Calculated properties

Si(110) with an overlayer of SiO$_2$, Si atom (bonded to 1 O at 1.62 Å and 3 Si at 2.32 to 2.34 Å; bonded to the added O; 3.2 Å into the Si from the interface) at interstitial O (charge 0; 2.0 Å into the Si from the interface) in a stack by HSE06 ΔSCF (remark: atoms' shifts narrowly missed their lab check; one small model of the interface; the frozen core made Si's shifts 12% too large in test molecules) → Si 2p core-level shift relative to the mean binding energy inside defect-free Si 0.69 eV